Computed values

Fm-3m MgSe(100) on Fm-3m Li3Sb(110) was studied in r²SCAN+rVV10, where its work of separation equals 0.492 J m-2, its shortest nearest-neighbour distance across the interface equals 2.75 Å and its interface dipole potential equals -0.431 eV.